Calculated properties

At the DFT (LDA) level, cubic MgYPdCu (space group #216) shows a lowest zone-center optical phonon frequency (negative if imaginary) of 83.47 cm⁻¹. At the DFT (r2SCAN) level, monoclinic Mg2Zn2SnWO8 (space group #12) shows a lowest zone-center optical phonon frequency (negative if imaginary) of 103.5 cm⁻¹. At the PET-OMat-S+D3(BJ) (machine-learned potential) level, tetragonal GaPSe4 (space group #112) (at 1 GPa) shows a lowest zone-center optical phonon frequency (negative if imaginary) of 58.94 cm⁻¹. At the DFT (PBEsol) level, SnPbGe4S2Te4 (space group Cm) (+3% biaxial strain in the (001) plane, other dimensions held) shows a lowest zone-center optical phonon frequency (negative if imaginary) of 37.13 cm⁻¹. At the GAM level, trigonal TiNbNi2Zn2 (space group #164) (at 20 GPa) shows a lowest zone-center optical phonon frequency (negative if imaginary) of 92.86 cm⁻¹. At the SevenNet-0 (machine-learned potential) level, hexagonal Ca3ZnAl3Sn2 (space group #189) shows a lowest zone-center optical phonon frequency (negative if imaginary) of 55.36 cm⁻¹. At the DFT (PBEsol) level, hexagonal Y3AuAl3Ge2 (space group #189) shows a lowest zone-center optical phonon frequency (negative if imaginary) of 71.09 cm⁻¹, an e-ph resistivity at 300 K (I ∥ ab) of 65.10 uOhm cm, a 300 K lattice-scattering resistivity along c of 132.3 uOhm cm, an e-ph coupling constant of 0.759 and an electron mean free path at 300 K of 3.071 nm. According to hybrid DFT (HSE06), trigonal Ga2AlNAs2 (space group #156) (at the lattice parameters of In2AlNAs2) has a lowest zone-center optical phonon frequency (negative if imaginary) of 25.22 cm⁻¹. According to PET-OMat-S (machine-learned potential), tetragonal TiNbMoZn (space group #99) has a lowest zone-center optical phonon frequency (negative if imaginary) of 130.9 cm⁻¹. According to DFT (LDA), tetragonal SnGe4C (space group #119) (at 1 GPa) has a lowest zone-center optical phonon frequency (negative if imaginary) of 55.70 cm⁻¹. At the DFT (r2SCAN) level, tetragonal Cs2Sr2PBi (space group #99) shows a lowest zone-center optical phonon frequency (negative if imaginary) of 24.72 cm⁻¹, a one-third of the trace of the high-frequency dielectric tensor of 5.721 and a zero-frequency electronic refractive index (directional average) of 2.392. According to DFT (PBEsol), cubic LaSc3S4 (space group #221) (biaxial ε∥ = -1.5%, (001) plane) has a lowest zone-center optical phonon frequency (negative if imaginary) of 88.52 cm⁻¹. At the optB86b-vdW level, wurtzite cadmium sulfide (uniaxial strain ε = -0.75% along [1-100]) shows a lowest zone-center optical phonon frequency (negative if imaginary) of 40.55 cm⁻¹. According to hybrid DFT (HSE06), Hf3SnH (space group Pm-3m) has a lowest zone-center optical phonon frequency (negative if imaginary) of 118.4 cm⁻¹. At the hybrid DFT (HSE06) level, orthorhombic lanthanum tantalate (biaxial ε∥ = +1.5%, (100) plane) shows a lowest zone-center optical phonon frequency (negative if imaginary) of 66.74 cm⁻¹. At the rVV10 level, triclinic Al4Te3SeAt4 (space group #1) (at 0.5 GPa) shows a lowest zone-center optical phonon frequency (negative if imaginary) of 24.42 cm⁻¹.